Within r²SCAN, tetragonal Zr2Ni2In intermetallic (space group P4/mbm) is found to have a bulk elastic modulus of 139 GPa.

Mg3Cu3Ga8 (space group Immm) was studied in r²SCAN, where its total magnetic moment per atom equals 0.00 μB per atom.

MnAl3 (space group P-1) was studied in r²SCAN, where its maximum local magnetic moment equals 2.66 μB, its μ_0M equals 0.00 T, its Fermi-level spin polarization magnitude equals 0.00 % and its energy advantage of parallel spin alignment over the best alternative arrangement equals -56.2 meV per magnetic atom.

trigonal BiSiTe3 (space group P-31m) was studied in r2SCAN+rVV10, where its ΔH_f equals -0.22 eV per atom.

Within r²SCAN, monoclinic potassium strontium cadmium oxide (K2SrCd2O4) (space group C2/m) is found to have a ΔH_f of -1.67 eV per atom.

orthorhombic AlAsSe3 (space group Cmc21) was studied in rev-vdW-DF2, where its V/N equals 22.8 Å3/atom.

The (1 3 0) face of orthorhombic Ca5Al2Bi6 intermetallic (space group Pbam) was studied in r²SCAN, where its specific surface energy equals 0.52 J m⁻².

Within r2SCAN+D4, the (100) surface of P (space group C2/m) is found to have an ionization potential (IP) of 6.28 eV.

monoclinic Sc4SbTe4 (space group C2/m) was studied in r²SCAN, where its V/N equals 28.1 Å3/atom.

Within r²SCAN, monoclinic iron germanide (Fe5Ge2) (space group C2/m) is found to have a theoretical band gap of 0.00 eV.

Within r²SCAN, Ga2GeSe (space group I-42d) is found to have a bulk elastic modulus of 60 GPa.

trigonal magnesium vanadium oxide (Mg2VO3) (space group P-3m1) was studied in spin-polarised G0W0 from HSE06, where its separation between the conduction band edge and the lowest unoccupied d level in G₀W₀ starting from HSE06 equals 1.25 eV.

orthorhombic HfNb2Mo intermetallic (space group Immm) was studied in the RPA on the bulk modulus (on r2SCAN's orbitals), where its RPA bulk modulus equals 169 GPa.

orthorhombic Pb4Ti2Sb2O13 (space group Imm2) was studied in r2SCAN+rVV10, where its total magnetic moment per atom equals 0.00 μB per atom.

Within HSE, monoclinic barium yttrium aluminum oxide (Ba6Y2Al4O15) (space group P2/c) is found to have a theoretical band gap of 5.55 eV.

Within the study of doping limits (r2SCAN, against HSE06's band edges), orthorhombic sodium palladium sulfide (Na2PdS2) (space group Cmc21) is found to have a p-type doping limit relative to the valence band maximum of -0.60 eV and an n-type doping limit (E_CBM − E_F) of -0.12 eV.

perovskite NaSbO3 (space group Pnma) was studied in r²SCAN, where its total magnetic moment per atom equals 0.00 μB per atom.

K2Sn2O3 (space group I213) was studied in r2SCAN+rVV10, where its elastic shear modulus equals 21 GPa and its modulus of elasticity equals 50 GPa.

The (21-31) face of rhombohedral calcium aluminum silicide (Ca2Al3Si) (space group R-3m) was studied in r²SCAN, where its specific surface energy equals 0.97 J m⁻².

brucite Mg(OH)2 (space group P-3m1) was studied in r2SCAN+rVV10, where its theoretical band gap equals 5.25 eV.

scheelite-type LiBiF4 was studied in r2SCAN+rVV10, quasi-harmonic to first order, where its mean linear thermal expansion coefficient at 300 K from r2SCAN equals 14.4 ppm/K, its average linear thermal expansion coefficient from 300 to 1000 K calculated with r2SCAN equals 16.5 ppm/K, its thermodynamic Gruneisen parameter γ_th at T = 300 K from the r2SCAN meta-GGA equals 1.18 and its α_V B_T (300 K, r²SCAN) equals 3.31 MPa/K.

C1b MnCoSb was studied in r²SCAN, where its ΔH_f equals -0.14 eV per atom.

Within GGA-PBEsol, La3Ni2Ge2 (space group Immm) is found to have a ΔH_f of -0.65 eV per atom.

Within r²SCAN, rhombohedral Th3AsN3 (space group R-3) is found to have a theoretical band gap of 0.60 eV.

Within r²SCAN, the (10-12) face of hexagonal Y2FeRh3 intermetallic (space group P63/mmc) is found to have a specific surface energy of 1.65 J m⁻².

Within HSE, ilmenite-type magnesium metastannate (space group R-3) is found to have a theoretical E_g^dir of 4.82 eV, a ρ of 5.64 g cm⁻³ and a decomposition energy ΔE_d (compound minus competing phases) of 15 meV per atom.

rock-salt strontium polonide was studied in r²SCAN, where its elastic shear modulus equals 20 GPa and its modulus of elasticity equals 49 GPa.

Within G0W0 from r2SCAN (with r2SCAN's spin-orbit coupling added), alacranite (As8S9) (space group P2/c) is found to have a theoretical E_g^dir (G0W0+SOC) of 2.84 eV and a lowest direct bandgap relative to the fundamental bandgap (one-shot GW with spin-orbit interaction) of 0.00 eV.

Within r²SCAN, monoclinic yttrium pentaborate (space group P21/c) is found to have an elastic shear modulus of 59 GPa and a modulus of elasticity of 146 GPa.

Co8Zn (space group I4/mmm) was studied in r²SCAN, where its V/N equals 11.1 Å3/atom.

Within r2SCAN+rVV10, the orthorhombic RaSbO2Cl(1 3 0) surface (space group Cmcm) is found to have an ionization potential (IP) of 4.85 eV.

Within r²SCAN, tetragonal Nb7V intermetallic (space group I4/mmm) is found to have a maximum local magnetic moment of 1.55 μB, a μ_0M of 0.00 T, a Fermi-level spin polarization magnitude of 0.00 % and an energy advantage of parallel spin alignment over the best alternative arrangement of -22 meV per magnetic atom.